DFT results

compound  space group  functional  bulk modulus [GPa]  experimental value
TaTiC2  P4/mmm  PBE  292  -
wurtzite InAs  P63mc  CHGNet 0.3.0 (machine-learned potential)  33  InAs (cubic, F-43m): bulk modulus 58 GPa